[scalar-relativistic r2SCAN] isolated system of one neutral chromium atom and one neutral antimony atom, lowest-energy electronic solution found: E(HOMO) at a distance of 1.3 Å = -4.42 eV, E(HOMO) at a distance of 1.4 Å = -4.15 eV, E(HOMO) at a distance of 1.5 Å = -3.93 eV, E(HOMO) at a distance of 1.6 Å = -4.18 eV, E(HOMO) at a distance of 1.8 Å = -4.60 eV, E(HOMO) at a distance of 2 Å = -5.02 eV